Relaxed structures from a DFT study of interstitial H in amorphous In-Ta oxide (In:Ta = 5:1)

They can include metastable forms and reference structures, such as a clean host or a free molecule. Learned potentials proposed many of the starting structures, and made any amorphous part.

A periodic cell (HIn50O100Ta10, charge +1), relaxed in HSE06:
161
Lattice="12.7483 0 0 0 12.7483 0 0 0 12.7483" pbc="T T T"
O 4.598 6.618 0.176
In 6.32 11.128 0.155
O 12.53 0.807 0.259
O 0.091 6.702 0.258
H 10.246 1.052 0.514
O 7.748 6.722 0.486
In 4.208 8.665 0.536
O 3.987 10.705 0.499
O 1.729 2.607 0.619
O 0.158 9.551 0.595
In 8.453 8.743 0.753
In 0.105 11.651 1.067
Ta 12.476 2.524 1.173
O 10.729 11.626 1.196
In 4.757 4.673 1.332
O 2.59 5.141 1.515
O 8.006 10.687 1.482
O 10.446 8.146 1.593
O 3.311 0.07 1.693
O 4.732 2.576 1.651
O 2.567 7.884 1.687
In 11.381 6.137 1.803
O 10.814 2.198 1.957
In 8.959 3.14 2.043
O 12.72 4.37 2.044
In 5.994 1.022 2.051
O 8.075 1.197 2.107
O 7.026 4.176 2.19
O 5.633 11.714 2.221
In 2.842 1.954 2.35
O 1.602 10.926 2.352
O 4.827 9.32 2.522
In 9.139 12.219 2.461
O 9.601 5.277 2.567
In 7.408 6.291 2.597
In 0.957 8.851 2.638
Ta 3.592 11.032 2.602
O 0.633 1.611 2.815
O 5.297 6.153 2.883
O 7.966 8.364 2.899
Ta 1.574 4.924 3.115
O 0.133 6.847 3.209
In 6.681 10.111 3.274
O 3.196 3.775 3.418
In 3.86 7.537 3.447
In 10.009 8.883 3.516
O 10.178 10.927 3.814
O 2.794 9.367 3.934
In 6.633 3.586 4.141
O 5.938 1.612 4.199
O 12.132 9.101 4.23
O 7.747 11.657 4.233
O 2.368 6.183 4.271
O 3.98 11.724 4.264
O 8.776 3.184 4.398
O 1.063 3.601 4.48
O 2.567 1.374 4.697
In 9.603 5.223 4.738
O 7.51 5.683 4.712
Ta 0.545 1.363 4.766
O 11.682 5.35 4.919
O 10.174 7.336 4.902
O 0.209 12.343 4.904
O 9.504 0.574 5.042
O 5.813 9.543 5.112
O 11.531 2.303 5.223
Ta 12.236 7.223 5.282
In 6.855 0.312 5.509
In 3.277 3.336 5.487
O 5.303 4.18 5.619
Ta 9.566 11.443 5.566
O 4.246 7.423 5.777
O 1.121 8.284 5.796
O 8.822 9.621 5.799
In 3.846 9.722 5.754
In 0.255 10.352 5.776
Ta 9.764 2.272 5.93
In 3.602 0.104 6.032
In 6.002 6.293 6.06
In 0.098 4.105 6.194
In 2.406 6.645 6.407
O 2.304 11.092 6.359
O 0.888 1.846 6.644
O 9.905 4.108 6.643
O 11.059 11.226 6.631
O 0.341 6.142 6.723
O 5.442 11.977 6.689
O 7.669 1.938 6.782
In 6.905 9.907 6.758
O 2.336 4.569 6.886
O 8.169 11.906 6.892
O 4.136 2.032 6.996
In 9.436 8.05 7.036
O 11.468 7.973 6.955
O 7.193 7.786 7.131
In 6.029 3.126 7.397
O 10.226 1.481 7.626
O 6.125 5.196 7.922
O 0.191 9.929 7.947
O 4.48 9.778 7.97
O 12.42 3.778 8.202
O 9.264 6.404 8.286
In 12.372 1.702 8.353
In 1.779 11.287 8.372
O 3.493 12.555 8.432
In 8.472 0.507 8.549
In 10.662 4.961 8.484
O 2.128 7.089 8.551
In 0.07 7.908 8.619
O 9.717 9.357 8.814
O 6.925 10.365 8.832
Ta 5.167 11.485 8.85
O 0.135 12.491 8.814
In 7.303 6.621 8.92
In 11.32 10.948 8.902
In 3.288 1.879 8.983
In 1.464 5.001 8.976
O 6.394 0.215 9.112
O 5.644 2.856 9.414
O 3.176 3.941 9.491
O 12.286 5.99 9.496
In 3.558 8.336 9.529
O 9.488 11.736 9.616
O 2.386 9.995 9.763
O 5.062 6.962 9.889
O 1.36 1.935 9.965
In 5.05 4.77 10.094
Ta 8.37 9.889 10.055
O 11.269 1.625 10.238
O 8.334 1.822 10.281
O 9.994 4.228 10.325
O 7.617 8.176 10.345
O 12.533 8.622 10.572
O 4.793 11.329 10.616
O 7.084 5.458 10.729
In 6.114 1.429 10.839
In 0.235 0.406 10.976
O 3.858 1.415 11.022
O 11.823 11.346 11.029
Ta 9.866 2.482 11.161
O 1.529 5.04 11.253
O 7.865 11.169 11.421
In 12.182 5.27 11.514
In 1.279 9.782 11.491
In 2.646 3.206 11.617
O 2.801 8.242 11.636
In 6.215 7.173 11.735
O 9.633 9.378 11.79
In 8.755 5.346 11.944
O 4.508 4.112 12.007
In 9.98 11.599 11.97
O 1.607 11.836 11.983
O 11.742 3.362 12.327
O 10.507 6.294 12.287
In 11.434 8.325 12.33
In 3.588 12.505 12.263
O 9.751 0.922 12.433
O 5.87 0.41 12.607
O 8.952 3.438 12.668
In 2.194 6.523 12.732
O 6.292 9.032 12.728

A periodic cell (HIn50O100Ta10, charge +1), relaxed in r2SCAN:
161
Lattice="12.7483 0 0 0 12.7483 0 0 0 12.7483" pbc="T T T"
O 4.59 6.61 0.069
In 6.365 11.136 0.102
O 12.503 0.794 0.31
O 0.061 6.65 0.262
O 7.725 6.696 0.457
In 4.197 8.664 0.497
O 3.945 10.699 0.529
O 1.747 2.573 0.636
O 0.228 9.515 0.617
In 8.47 8.722 0.723
In 4.81 4.746 1.036
In 0.164 11.641 1.093
O 10.819 11.468 1.177
Ta 12.409 2.481 1.251
O 8.07 10.7 1.442
O 2.643 5.097 1.517
O 10.471 8.13 1.593
O 3.465 0.123 1.735
O 2.592 7.834 1.684
O 4.804 2.692 1.795
In 11.357 6.098 1.817
In 5.992 0.965 2.064
O 8.066 1.185 2.142
O 10.81 2.245 2.142
In 8.901 3.128 2.053
O 12.746 4.36 2.065
O 7.002 4.191 2.158
O 5.681 11.647 2.188
In 9.263 12.289 2.309
In 2.825 1.961 2.37
O 1.665 10.968 2.382
O 4.87 9.257 2.503
O 9.569 5.257 2.601
In 7.455 6.254 2.599
In 0.996 8.85 2.635
Ta 3.647 10.997 2.613
O 0.648 1.583 2.861
O 5.263 6.004 2.887
O 7.979 8.361 2.854
Ta 1.591 4.949 3.108
O 0.201 6.776 3.207
In 6.744 10.109 3.263
O 3.274 3.748 3.539
In 3.896 7.522 3.45
In 10.017 8.945 3.477
In 5.541 3.758 3.642
O 10.202 10.999 3.768
O 2.832 9.377 3.917
O 5.983 1.709 4.185
O 12.148 9.102 4.156
O 2.419 6.175 4.285
O 4.09 11.713 4.268
O 7.755 11.685 4.251
H 7.893 2.828 4.443
O 8.818 3.122 4.39
O 1.091 3.634 4.502
O 2.582 1.325 4.672
O 7.527 5.841 4.721
Ta 0.574 1.324 4.807
In 9.523 5.252 4.786
O 11.611 5.345 4.892
O 10.184 7.372 4.853
O 0.206 12.312 4.932
O 9.559 0.609 5.044
O 5.852 9.477 5.083
Ta 12.212 7.227 5.235
O 11.598 2.308 5.334
In 6.861 0.342 5.493
Ta 9.589 11.47 5.531
In 3.11 3.294 5.63
O 5.163 4.271 5.62
O 1.13 8.29 5.736
O 8.834 9.644 5.719
O 4.234 7.454 5.791
In 3.89 9.704 5.766
In 0.265 10.316 5.782
In 3.649 0.073 6.026
In 6.018 6.353 6.043
Ta 9.829 2.21 6.074
In 0.014 4.132 6.179
O 2.342 11.087 6.345
In 2.386 6.667 6.415
O 9.884 4.082 6.644
O 11.083 11.2 6.612
O 1.022 1.835 6.671
O 0.285 6.176 6.7
In 6.926 9.988 6.725
O 5.504 11.932 6.693
O 7.735 1.939 6.77
O 4.177 1.996 6.949
O 11.479 8.08 6.888
O 8.219 11.93 6.907
O 2.246 4.608 6.96
In 9.436 8.077 6.98
O 7.21 7.851 7.141
In 6.072 3.157 7.253
O 10.288 1.419 7.711
O 6.154 5.201 7.886
O 4.488 9.779 7.991
O 0.259 9.919 7.958
O 12.398 3.769 8.195
O 9.287 6.395 8.206
In 12.485 1.72 8.42
In 1.828 11.298 8.366
In 10.612 4.902 8.549
O 3.559 12.548 8.462
In 8.468 0.483 8.619
O 2.105 7.114 8.552
In 0.018 7.895 8.603
O 9.766 9.351 8.779
O 6.961 10.363 8.834
O 0.179 12.491 8.813
In 7.339 6.635 8.883
In 11.363 10.95 8.868
Ta 5.196 11.455 8.922
In 3.412 1.887 8.98
In 1.433 5.015 9
O 6.396 0.205 9.152
O 5.593 2.816 9.282
O 3.163 3.953 9.476
O 12.259 5.992 9.486
In 3.544 8.35 9.53
O 9.551 11.723 9.633
O 5.079 6.981 9.832
O 2.466 10.082 9.823
O 1.419 1.928 9.992
In 5.064 4.777 9.958
Ta 8.42 9.877 10.041
O 8.311 1.897 10.245
O 11.32 1.61 10.28
O 7.682 8.149 10.339
O 10.087 4.238 10.434
O 12.546 8.591 10.573
O 7.074 5.432 10.671
O 4.888 11.269 10.708
In 6.167 1.519 10.85
In 0.254 0.406 11.019
O 3.91 1.403 11.025
O 11.92 11.29 11.021
Ta 9.872 2.302 11.337
O 1.465 4.991 11.266
O 7.886 11.161 11.381
In 12.071 5.196 11.495
In 1.252 9.822 11.471
In 2.603 3.161 11.583
O 2.77 8.225 11.625
In 6.248 7.191 11.669
O 9.669 9.37 11.768
O 4.575 3.994 11.872
In 8.756 5.293 11.893
In 10.048 11.592 11.957
O 1.636 11.872 12.045
In 11.46 8.303 12.35
In 3.631 12.516 12.288
O 9.66 0.83 12.408
O 11.675 3.312 12.418
O 10.47 6.292 12.35
O 5.899 0.451 12.632
O 8.884 3.405 12.695
In 2.126 6.51 12.721
O 6.28 9.031 12.7

A periodic cell (HIn50O100Ta10, charge +1), relaxed in HSE06:
161
Lattice="12.7483 0 0 0 12.7483 0 0 0 12.7483" pbc="T T T"
In 2.047 6.524 0.01
O 4.646 6.633 0.071
In 6.364 11.133 0.132
O 12.707 6.58 0.335
O 12.555 0.791 0.355
O 7.75 6.689 0.436
In 4.213 8.656 0.475
O 4.022 10.7 0.491
O 0.204 9.49 0.62
O 1.768 2.599 0.654
In 8.437 8.712 0.734
In 4.773 4.766 1.033
In 0.134 11.61 1.077
Ta 12.448 2.495 1.269
O 10.795 11.489 1.263
O 2.651 5.128 1.527
O 8.06 10.697 1.47
O 10.456 8.042 1.583
O 3.452 0.105 1.698
O 2.609 7.853 1.651
O 4.794 2.692 1.808
In 6.022 0.98 2.044
In 8.913 3.127 2.032
In 11.441 6.06 2.01
O 8.096 1.174 2.124
O 10.839 2.322 2.128
O 0.064 4.348 2.149
O 7.023 4.157 2.19
O 5.679 11.671 2.22
O 1.686 10.952 2.312
In 2.823 1.925 2.382
In 9.235 12.256 2.439
O 4.881 9.275 2.487
O 9.555 5.294 2.552
In 7.441 6.234 2.562
In 1.032 8.865 2.632
Ta 3.657 11.016 2.587
O 5.269 5.989 2.846
O 0.673 1.637 2.898
O 7.971 8.358 2.857
Ta 1.672 4.926 3.155
O 0.29 6.844 3.233
In 6.748 10.123 3.279
In 3.937 7.536 3.413
In 10.04 8.917 3.42
O 3.246 3.726 3.545
In 5.537 3.704 3.625
O 2.828 9.362 3.877
O 10.113 10.907 3.868
O 5.963 1.665 4.151
O 2.509 6.193 4.247
O 12.164 9.115 4.16
O 4.002 11.708 4.265
O 7.754 11.705 4.277
O 8.864 3.167 4.356
H 7.93 2.946 4.455
O 11.509 5.455 4.622
O 2.591 1.358 4.666
O 1.117 3.684 4.652
O 7.496 5.861 4.695
Ta 0.573 1.29 4.848
In 9.46 5.304 4.759
O 10.155 7.482 4.934
O 0.212 12.275 4.88
O 9.644 0.587 5.001
O 5.811 9.58 5.079
Ta 12.213 7.275 5.214
O 11.604 2.226 5.32
In 6.81 0.342 5.5
O 5.182 4.231 5.582
Ta 9.499 11.435 5.634
In 3.049 3.34 5.687
O 4.273 7.491 5.746
In 3.838 9.749 5.702
O 1.111 8.322 5.775
In 0.239 10.345 5.801
In 3.587 0.109 6.038
In 12.375 4.13 5.992
In 5.967 6.261 6.043
O 8.704 9.697 6.001
Ta 9.738 2.143 6.059
O 0.383 6.036 6.4
In 2.415 6.705 6.365
O 2.322 11.087 6.375
O 10.101 4.077 6.543
O 7.74 2.1 6.625
O 11.043 11.175 6.634
O 1.074 1.627 6.704
O 5.443 12.042 6.705
In 6.738 9.736 6.848
O 8.232 12.17 6.92
O 4.126 2.027 6.986
O 11.52 7.889 6.979
O 2.612 4.766 7.08
O 7.187 7.706 7.142
In 9.473 8.069 7.052
In 6.011 3.141 7.264
O 10.251 1.461 7.717
O 6.124 5.157 7.898
O 4.598 9.783 7.939
O 0.213 9.933 7.971
O 12.483 3.76 8.065
O 9.287 6.304 8.147
In 12.527 1.726 8.424
In 1.803 11.303 8.39
In 10.678 4.882 8.539
O 2.069 7.153 8.511
O 3.53 12.545 8.474
In 8.515 0.473 8.718
In 0.048 7.926 8.671
O 7.007 10.413 8.823
In 1.475 5.007 8.89
In 7.372 6.539 8.88
O 9.8 9.31 8.852
In 11.364 10.945 8.935
Ta 5.216 11.511 8.872
O 0.157 12.476 8.865
In 3.388 1.871 9.02
O 6.421 0.235 9.155
O 5.582 2.813 9.303
O 12.331 5.954 9.412
In 3.532 8.306 9.531
O 3.123 3.915 9.555
O 9.549 11.683 9.656
O 5.042 6.949 9.844
O 2.444 10.012 9.776
O 1.408 1.896 10.014
In 5.032 4.763 9.972
Ta 8.426 9.869 10.07
O 11.341 1.629 10.265
O 8.316 1.894 10.285
O 7.648 8.148 10.27
O 10.107 4.183 10.375
O 12.562 8.598 10.617
O 4.846 11.315 10.636
O 7.076 5.422 10.671
In 6.153 1.511 10.858
In 0.223 0.403 11.045
O 3.907 1.409 11.051
O 11.867 11.313 11.094
Ta 9.906 2.323 11.337
O 1.462 5.044 11.286
O 7.871 11.16 11.396
In 12.08 5.214 11.468
In 1.278 9.799 11.488
In 2.579 3.195 11.598
In 6.266 7.187 11.647
O 2.755 8.204 11.637
O 9.633 9.388 11.809
O 4.559 4.007 11.888
In 8.791 5.319 11.855
O 10.449 6.444 11.905
In 10.009 11.583 12.047
O 1.634 11.836 12.009
In 3.622 12.497 12.254
O 9.718 0.844 12.384
O 11.725 3.34 12.428
In 11.428 8.277 12.356
O 5.915 0.443 12.632
O 8.942 3.453 12.682
O 6.304 9.029 12.68

A periodic cell (HIn50O100Ta10, charge +1), relaxed in r2SCAN:
161
Lattice="12.7483 0 0 0 12.7483 0 0 0 12.7483" pbc="T T T"
O 4.582 6.611 0.068
In 6.355 11.13 0.056
O 12.463 0.838 0.312
O 0.044 6.676 0.319
O 7.699 6.729 0.444
In 4.186 8.657 0.487
O 3.866 10.683 0.51
O 0.213 9.57 0.647
O 1.756 2.577 0.651
In 8.48 8.725 0.729
In 4.825 4.75 1.087
In 0.135 11.702 1.11
Ta 12.43 2.536 1.23
O 10.796 11.514 1.202
O 8.051 10.697 1.411
O 2.674 5.113 1.537
O 3.496 0.131 1.733
O 2.562 7.857 1.684
O 10.479 8.148 1.651
O 4.786 2.681 1.837
In 11.332 6.097 1.865
In 5.942 0.926 2.044
O 0.086 4.402 2.032
In 8.838 3.134 2.13
O 5.663 11.607 2.147
O 8.026 1.176 2.187
O 10.842 2.456 2.191
O 6.938 4.192 2.159
In 9.204 12.251 2.347
In 2.819 1.948 2.404
O 1.66 11.026 2.379
O 9.443 5.336 2.497
O 4.843 9.259 2.496
In 7.394 6.277 2.577
In 1.001 8.921 2.609
Ta 3.634 11.003 2.599
O 0.643 1.613 2.852
O 5.253 6.05 2.882
O 7.977 8.371 2.863
Ta 1.65 4.929 3.143
In 6.719 10.089 3.236
O 0.137 6.807 3.297
In 3.898 7.549 3.448
O 3.255 3.758 3.565
In 9.978 8.89 3.554
In 5.621 3.613 3.693
H 11.399 3.978 3.662
O 10.2 10.952 3.77
O 2.804 9.391 3.93
O 5.75 1.532 4.199
O 12.222 9.222 4.185
O 7.762 11.632 4.227
O 11.403 4.749 4.254
O 2.433 6.228 4.26
O 4.092 11.685 4.266
O 8.799 3.188 4.434
O 1.086 3.646 4.586
O 2.57 1.339 4.658
In 9.422 5.237 4.731
O 7.509 5.966 4.713
Ta 0.548 1.3 4.796
O 0.204 12.28 4.838
O 10.357 7.238 4.865
O 9.514 0.568 4.989
O 5.869 9.485 5.084
O 11.53 2.149 5.234
Ta 12.353 7.4 5.199
In 6.849 0.302 5.448
Ta 9.608 11.44 5.53
O 5.179 4.247 5.601
In 3.028 3.319 5.673
O 8.942 9.555 5.701
O 4.24 7.488 5.791
In 3.906 9.748 5.773
In 0.314 10.422 5.819
Ta 9.645 2.239 5.881
O 1.174 8.358 5.856
In 3.678 0.119 5.983
In 12.386 4.002 6.038
In 5.996 6.35 6.049
O 0.284 5.953 6.163
In 2.418 6.648 6.406
O 2.353 11.144 6.368
O 10.131 4.129 6.582
O 11.101 11.251 6.62
O 0.967 1.781 6.658
In 6.976 9.945 6.713
O 5.488 11.931 6.691
O 7.701 1.918 6.751
O 8.215 11.877 6.867
O 4.116 2.015 6.973
O 11.56 7.947 6.969
In 9.505 8.029 7.046
O 2.464 4.704 7.081
O 7.247 7.842 7.146
In 6.022 3.148 7.252
O 10.214 1.521 7.641
O 6.151 5.197 7.879
O 4.472 9.781 7.998
O 0.243 9.97 7.979
O 12.456 3.797 8.132
O 9.269 6.336 8.215
In 12.353 1.727 8.364
In 1.835 11.346 8.398
O 2.026 7.13 8.512
O 3.578 12.555 8.504
In 8.5 0.54 8.575
In 10.627 4.872 8.572
In 0.022 7.975 8.718
O 9.809 9.341 8.794
O 6.975 10.348 8.814
O 0.172 12.534 8.82
In 7.328 6.626 8.889
In 11.361 11.006 8.892
Ta 5.215 11.462 8.905
In 3.364 1.889 9.004
In 1.438 4.977 8.982
O 6.431 0.201 9.13
O 5.585 2.816 9.28
O 12.269 6.005 9.455
In 3.516 8.345 9.512
O 3.16 3.945 9.557
O 9.523 11.739 9.59
O 5.054 6.977 9.82
O 2.433 10.072 9.825
O 1.392 1.967 10.009
In 5.065 4.765 9.991
Ta 8.429 9.886 10.028
O 11.273 1.636 10.266
O 8.291 1.92 10.258
O 7.684 8.161 10.33
O 10.079 4.261 10.459
O 7.069 5.441 10.682
O 12.562 8.624 10.661
O 4.913 11.266 10.7
In 6.163 1.508 10.833
In 0.226 0.462 11.012
O 3.909 1.407 11.034
O 11.884 11.345 11.031
O 1.448 5.022 11.28
Ta 9.837 2.325 11.356
O 7.895 11.165 11.363
In 12.065 5.245 11.501
In 1.289 9.851 11.528
In 2.608 3.185 11.609
O 2.756 8.216 11.619
In 6.23 7.205 11.656
O 9.674 9.386 11.785
O 4.596 3.989 11.916
In 8.748 5.307 11.933
In 10.026 11.612 11.981
O 1.609 11.916 12.046
O 10.459 6.34 12.338
In 3.62 12.519 12.278
O 9.635 0.85 12.424
O 11.695 3.347 12.401
In 11.456 8.329 12.409
O 5.895 0.441 12.619
O 8.879 3.418 12.735
In 2.114 6.507 12.742
O 6.258 9.04 12.693

A periodic cell (HIn50O100Ta10, charge +1), relaxed in HSE06:
161
Lattice="12.7483 0 0 0 12.7483 0 0 0 12.7483" pbc="T T T"
O 4.626 6.612 0.073
In 6.35 11.115 0.089
O 12.549 0.823 0.339
O 0.047 6.663 0.252
O 7.724 6.716 0.455
In 4.201 8.637 0.485
O 3.929 10.665 0.488
O 0.2 9.527 0.589
O 1.771 2.641 0.714
In 8.457 8.738 0.732
In 4.824 4.739 1.086
In 0.127 11.635 1.05
O 10.79 11.512 1.17
Ta 12.441 2.501 1.269
O 8.037 10.707 1.427
O 2.685 5.11 1.494
O 10.433 8.204 1.58
O 3.437 0.074 1.685
In 11.307 6.187 1.737
O 2.56 7.851 1.654
O 4.828 2.66 1.851
In 5.998 0.913 2.037
O 10.838 2.319 2.143
In 8.9 3.126 2.143
O 8.063 1.173 2.175
O 7.004 4.19 2.181
O 0.022 4.4 2.23
O 5.645 11.614 2.176
O 1.636 10.955 2.337
In 9.228 12.251 2.335
In 2.852 1.878 2.394
O 9.549 5.33 2.543
O 4.844 9.25 2.493
In 7.407 6.274 2.585
In 0.965 8.888 2.613
Ta 3.621 10.974 2.585
O 0.687 1.643 2.894
O 5.245 6.022 2.858
O 7.976 8.377 2.87
Ta 1.743 4.8 3.112
O 12.714 7.032 3.19
In 6.715 10.099 3.259
In 3.869 7.515 3.406
O 3.277 3.686 3.547
In 10.009 8.904 3.52
In 5.705 3.577 3.693
H 11.903 4.743 3.716
O 10.148 10.963 3.775
O 2.798 9.351 3.892
O 5.807 1.52 4.174
O 2.306 6.201 4.176
O 4.009 11.675 4.246
O 12.115 9.206 4.274
O 7.737 11.648 4.256
O 8.889 3.221 4.422
O 11.591 5.177 4.537
O 2.579 1.336 4.718
O 1.126 3.629 4.658
In 9.452 5.251 4.742
O 7.495 5.905 4.697
Ta 0.558 1.321 4.838
O 10.231 7.303 4.905
O 0.211 12.307 4.913
O 9.541 0.589 5.023
O 5.823 9.514 5.089
O 11.56 2.235 5.243
Ta 12.262 7.271 5.162
In 6.849 0.323 5.48
Ta 9.556 11.443 5.545
O 5.185 4.194 5.581
In 3.079 3.298 5.7
O 4.209 7.419 5.706
In 3.858 9.71 5.732
O 1.114 8.281 5.759
O 8.862 9.601 5.778
In 0.241 10.371 5.819
Ta 9.694 2.26 5.886
In 3.644 0.077 6.013
In 5.982 6.309 6.029
In 12.501 4.019 6.15
O 0.273 6.013 6.399
In 2.367 6.652 6.376
O 2.33 11.081 6.364
O 10.164 4.155 6.59
O 11.04 11.253 6.636
O 0.938 1.788 6.702
O 7.707 1.965 6.74
In 6.925 9.904 6.724
O 5.467 11.962 6.688
O 11.521 7.965 6.933
O 8.188 11.943 6.874
O 4.13 2.002 7.011
In 9.483 8.038 7.04
O 2.466 4.708 7.054
O 7.208 7.8 7.125
In 6.024 3.138 7.285
O 10.222 1.55 7.654
O 6.139 5.184 7.861
O 4.49 9.765 7.965
O 0.208 9.965 7.957
O 12.469 3.775 8.22
O 9.261 6.349 8.229
In 12.331 1.71 8.393
In 1.805 11.316 8.381
O 2.042 7.136 8.501
O 3.537 12.54 8.468
In 8.499 0.545 8.562
In 10.635 4.897 8.573
In 0.017 7.949 8.645
O 9.779 9.342 8.804
O 6.958 10.357 8.793
O 0.16 12.519 8.835
In 7.312 6.607 8.873
In 11.337 10.992 8.894
Ta 5.203 11.464 8.859
In 3.358 1.863 9.03
In 1.463 4.999 8.975
O 6.421 0.2 9.114
O 5.612 2.824 9.32
O 3.157 3.92 9.544
O 12.276 6.01 9.455
In 3.533 8.323 9.487
O 9.497 11.735 9.581
O 5.046 6.944 9.832
O 2.419 10.02 9.774
In 5.051 4.748 10.02
Ta 8.405 9.886 10.022
O 1.419 1.922 10.076
O 11.295 1.65 10.304
O 8.3 1.901 10.265
O 7.64 8.168 10.292
O 10.105 4.253 10.461
O 12.543 8.642 10.589
O 4.86 11.287 10.638
O 7.08 5.443 10.684
In 6.158 1.454 10.824
In 0.22 0.429 11.019
O 3.923 1.387 11.048
O 11.836 11.357 11.029
O 1.467 5.022 11.261
Ta 9.829 2.323 11.35
O 7.867 11.158 11.363
In 12.081 5.229 11.472
In 1.304 9.789 11.488
In 2.581 3.17 11.616
O 2.779 8.198 11.606
In 6.251 7.197 11.654
O 9.633 9.384 11.758
O 4.544 4.001 11.929
In 8.758 5.303 11.923
In 9.988 11.615 11.965
O 1.607 11.846 12.003
In 3.611 12.469 12.237
O 10.467 6.345 12.308
In 11.431 8.352 12.322
O 9.649 0.852 12.41
O 11.762 3.392 12.471
O 5.91 0.414 12.619
O 8.924 3.431 12.742
In 2.117 6.507 12.721
O 6.277 9.029 12.69

A periodic cell (HIn50O100Ta10, charge -1), relaxed in r2SCAN:
161
Lattice="12.7483 0 0 0 12.7483 0 0 0 12.7483" pbc="T T T"
O 4.519 6.589 0.05
In 6.265 11.124 0.082
O 0.046 6.677 0.178
O 12.469 0.843 0.361
O 7.687 6.68 0.365
In 4.133 8.629 0.466
O 3.911 10.678 0.472
O 1.74 2.558 0.637
In 8.324 8.757 0.635
O 0.147 9.533 0.558
In 0.063 11.64 1.027
Ta 12.478 2.546 1.277
In 4.794 4.668 1.258
O 10.225 8.192 1.297
O 10.723 11.516 1.304
O 7.986 10.708 1.417
O 2.638 5.053 1.468
O 3.354 0.077 1.699
O 4.742 2.582 1.738
In 11.292 6.048 1.652
O 2.479 7.826 1.658
In 8.931 3.07 2.024
In 5.972 0.961 2.067
O 7.018 4.091 2.14
O 0.105 4.482 2.105
O 8.063 1.145 2.182
O 10.874 2.403 2.186
O 5.615 11.643 2.201
O 1.585 10.968 2.311
In 2.845 1.946 2.399
O 4.83 9.263 2.433
O 9.505 5.295 2.51
In 7.462 6.244 2.493
In 9.165 12.169 2.531
In 0.929 8.898 2.609
Ta 3.577 10.994 2.591
O 5.395 6.175 2.697
O 0.673 1.674 2.889
O 7.944 8.337 2.858
O 11.983 7.462 3.012
Ta 1.709 4.938 3.198
In 10.087 8.727 3.282
In 6.666 10.059 3.277
In 3.933 7.543 3.378
O 3.239 3.774 3.518
H 3.197 5.918 3.678
O 2.777 9.356 3.83
O 10.177 10.692 3.896
In 6.556 3.524 4.073
O 5.898 1.528 4.236
O 7.763 11.606 4.231
O 3.958 11.722 4.231
O 1.196 6.483 4.328
O 8.752 3.149 4.405
O 12.567 9.127 4.495
O 1.122 3.665 4.642
O 11.558 5.393 4.626
O 2.606 1.375 4.672
In 9.507 5.226 4.717
O 7.447 5.61 4.656
Ta 0.58 1.327 4.849
O 9.639 0.51 4.94
O 0.164 12.322 4.896
O 10.07 7.394 4.954
Ta 12.161 7.234 5.118
O 5.607 9.498 5.061
O 11.594 2.29 5.246
In 6.891 0.265 5.532
In 3.197 3.308 5.599
O 5.277 4.097 5.604
O 4.203 7.229 5.614
Ta 9.565 11.343 5.631
In 3.591 9.604 5.811
Ta 9.747 2.183 5.868
In 3.689 0.108 5.993
In 5.944 6.185 6.017
O 8.643 9.669 5.994
In 0.307 10.427 5.99
In 12.516 4.191 6.071
In 2.327 6.655 6.397
O 1.824 8.655 6.442
O 2.314 11.307 6.432
O 10.093 4.097 6.557
O 1.002 1.672 6.715
O 7.746 1.983 6.736
O 0.182 6.21 6.674
O 11.052 11.193 6.703
O 5.495 11.955 6.723
O 11.584 8.195 6.8
In 6.639 9.736 6.781
O 2.395 4.663 6.949
O 8.275 12.083 6.899
O 4.142 1.99 7.013
In 9.506 8.088 7.018
O 7.118 7.68 7.063
In 6.052 3.066 7.366
O 10.264 1.504 7.607
O 6.121 5.12 7.909
O 4.569 9.747 7.992
O 12.465 3.771 8.13
O 0.24 10.007 8.101
O 9.28 6.382 8.175
In 12.392 1.7 8.365
In 10.641 4.899 8.51
In 0.108 7.909 8.529
In 1.832 11.384 8.464
In 8.552 0.537 8.61
O 2.085 6.997 8.649
O 3.599 12.552 8.575
O 9.785 9.307 8.826
O 6.989 10.384 8.776
In 7.311 6.598 8.85
Ta 5.238 11.488 8.929
O 0.136 12.506 8.939
In 3.342 1.871 9.025
In 1.444 4.947 8.961
In 11.379 10.883 9.106
O 6.451 0.216 9.151
O 5.59 2.784 9.369
O 3.178 3.926 9.505
O 12.246 6.013 9.452
In 3.515 8.317 9.482
O 9.524 11.716 9.637
O 5.049 6.949 9.799
O 2.514 10.081 9.832
O 1.387 1.965 10.013
In 5.048 4.748 10.016
Ta 8.407 9.883 10.029
O 11.292 1.667 10.249
O 8.311 1.919 10.246
O 7.619 8.154 10.283
O 10.071 4.242 10.383
O 12.462 8.748 10.474
O 7.063 5.414 10.627
O 4.949 11.287 10.723
In 6.17 1.475 10.881
In 0.198 0.488 11.056
O 3.891 1.408 11.065
O 1.465 4.963 11.237
O 11.799 11.404 11.214
Ta 9.86 2.341 11.33
In 12.095 5.196 11.43
O 7.822 11.171 11.377
In 1.274 9.798 11.477
In 2.652 3.191 11.642
In 6.173 7.148 11.644
O 2.716 8.192 11.59
O 9.611 9.419 11.682
In 8.74 5.308 11.834
O 4.599 4.028 11.963
O 1.586 11.877 11.987
In 9.893 11.614 12.092
O 10.471 6.274 12.258
In 11.403 8.327 12.252
In 3.565 12.527 12.296
O 9.655 0.888 12.414
O 11.698 3.365 12.437
O 6.231 9.013 12.647
O 5.898 0.445 12.65
O 8.887 3.444 12.682
In 2.138 6.449 12.714
